First-principles data

1. AlO(OH) in #31: r2SCAN Bader volume averaged over Al sites 3.2 Å³, Bader volume averaged over O sites 12.0 Å³, Bader volume averaged over H sites 1.1 Å³
2. La4RuSe3 in #13: r2SCAN+rVV10 Bader volume averaged over La sites 23.3 Å³, Bader volume averaged over Ru sites 32.4 Å³, Bader volume averaged over Se sites 33.8 Å³
3. Ca2LaSnN in #123: r2SCAN Bader volume averaged over Ca sites 14.6 Å³, Bader volume averaged over La sites 23.8 Å³, Bader volume averaged over Sn sites 51.2 Å³, Bader volume averaged over N sites 18.4 Å³
4. defect chalcopyrite HgGa2S4: r2SCAN Bader volume averaged over Hg sites 24.1 Å³, Bader volume averaged over Ga sites 12.6 Å³, Bader volume averaged over S sites 27.7 Å³
5. Ta2V3Cu in #194: r2SCAN Bader volume averaged over Ta sites 17.3 Å³, Bader volume averaged over V sites 12.5 Å³, Bader volume averaged over Cu sites 15.1 Å³
6. body-centered cubic Al: r2SCAN Bader volume averaged over Al sites 16.2 Å³
7. Pd3Cu4Au2 in #12: r2SCAN Bader volume averaged over Pd sites 15.4 Å³, Bader volume averaged over Cu sites 11.1 Å³, Bader volume averaged over Au sites 17.7 Å³
8. Co4InAs3 in #44: r2SCAN Bader volume averaged over Co sites 11.4 Å³, Bader volume averaged over In sites 17.2 Å³, Bader volume averaged over As sites 16.5 Å³
9. BaMg2F6 in #123: r2SCAN Bader volume averaged over Ba sites 20.7 Å³, Bader volume averaged over Mg sites 4.7 Å³, Bader volume averaged over F sites 15.3 Å³
10. Mo2S3 in P21/m: r2SCAN Bader volume averaged over Mo sites 12.9 Å³, Bader volume averaged over S sites 19.2 Å³
11. LaPS4 in #11: r2SCAN+rVV10 Bader volume averaged over La sites 21.5 Å³, Bader volume averaged over P sites 9.9 Å³, Bader volume averaged over S sites 29.2 Å³
12. K2CuVSe4 in #70: r2SCAN+rVV10 Bader volume averaged over K sites 21.7 Å³, Bader volume averaged over Cu sites 14.6 Å³, Bader volume averaged over V sites 10.6 Å³, Bader volume averaged over Se sites 36.3 Å³
13. Cs2TlF5 in #12: r2SCAN Bader volume averaged over Cs sites 34.3 Å³, Bader volume averaged over Tl sites 15.1 Å³, Bader volume averaged over F sites 16.5 Å³
14. Au4Zn8Ga in Pmm2: r2SCAN Bader volume averaged over Au sites 21.7 Å³, Bader volume averaged over Zn sites 14.2 Å³, Bader volume averaged over Ga sites 16.5 Å³
15. Sc2MnSnC in #123: r2SCAN Bader volume averaged over Sc sites 11.0 Å³, Bader volume averaged over Mn sites 14.4 Å³, Bader volume averaged over Sn sites 33.7 Å³, Bader volume averaged over C sites 15.3 Å³
16. V2Os2Al in I4/mmm: r2SCAN Bader volume averaged over V sites 10.1 Å³, Bader volume averaged over Os sites 21.3 Å³, Bader volume averaged over Al sites 4.4 Å³
17. RbK5O3 in #12: r2SCAN+rVV10 Bader volume averaged over Rb sites 32.2 Å³, Bader volume averaged over K sites 24.5 Å³, Bader volume averaged over O sites 24.6 Å³
18. Zr2Co2In in #65: r2SCAN Bader volume averaged over Zr sites 15.2 Å³, Bader volume averaged over Co sites 16.2 Å³, Bader volume averaged over In sites 25.8 Å³
19. B1 YP: r2SCAN Bader volume averaged over Y sites 15.0 Å³, Bader volume averaged over P sites 30.9 Å³
20. NiAuZn in #8: r2SCAN Bader volume averaged over Ni sites 11.6 Å³, Bader volume averaged over Au sites 18.5 Å³, Bader volume averaged over Zn sites 11.1 Å³
21. Ba2Ag4Zn3In in #115: r2SCAN Bader volume averaged over Ba sites 27.5 Å³, Bader volume averaged over Ag sites 25.6 Å³, Bader volume averaged over Zn sites 19.7 Å³, Bader volume averaged over In sites 25.5 Å³
22. ordered K0.5Na0.5PbCl3 in #146: r2SCAN+rVV10 Bader volume averaged over K sites 20.9 Å³, Bader volume averaged over Na sites 9.6 Å³, Bader volume averaged over Pb sites 24.9 Å³, Bader volume averaged over Cl sites 35.7 Å³
23. PtBiAs in #198: r2SCAN Bader volume averaged over Pt sites 21.7 Å³, Bader volume averaged over Bi sites 23.7 Å³, Bader volume averaged over As sites 19.9 Å³
24. Mo2Al8Si in #12: r2SCAN Bader volume averaged over Mo sites 27.4 Å³, Bader volume averaged over Al sites 12.7 Å³, Bader volume averaged over Si sites 19.5 Å³